formula	system	theory	remark	result
amorphous InGaZnO4 (cooled at 3 K/ps)	Zn atom (bonded to 4 O; to 5 O without the defect; 3.56 Å from the defect) at an O vacancy holding two H (charge +2; as one H on metal and a hydroxyl; the missing O was bonded to 2 In and 1 Ga; nearest metals Ga at 1.9 Å, In at 2.0 Å, In at 2.3 Å, Ga at 3.3 Å and Zn at 3.6 Å)	LAK on r2SCAN geometries	such values missed their lab check; a learned potential made the glass	nuclear quadrupole coupling constant C_Q of ⁶⁷Zn -26.4 MHz
shorted metal-ferroelectric-metal structure of Pca2_1 Hf₀.₅Zr₀.₅O₂(111) with Ru(0001) as top and bottom electrodes	6 cation planes thick, ordered alloy, hcp Ru strained to fit the film, abrupt single-domain model, polarization counted from cubic fluorite, with Si in place of all the outermost cations at its top interface, polarized away from the top interface, at the interface that the polarization points away from	r2SCAN+rVV10	not checked against measurements; the film became distorted at an interface; the film reconstructed here	areal density of O(film)–Ru(electrode) contacts 8.8 per nm²; minimum d(O–Ru) across the interface (film O, electrode Ru) 2.02 Å; mean contact distance between the film's oxygen and the electrode's ruthenium atoms 2.11 Å; areal density of Si(film)–Ru(electrode) contacts 6.6 per nm²; minimum d(Si–Ru) across the interface (film Si, electrode Ru) 2.44 Å; mean contact distance between the film's silicon and the electrode's ruthenium atoms 2.70 Å